1. Cu2SiS3 [Cmc2_1], -3% (001) biaxial strain: SevenNet-l3i5 (machine-learned potential) strain energy 15.37 meV atom⁻¹, mean biaxial stress (tension positive) -4.723 GPa
2. AlGaN2 [P3m1], -2.4% (10-10) biaxial strain: r2SCAN strain energy 17.41 meV atom⁻¹, mean biaxial stress (tension positive) -10.64 GPa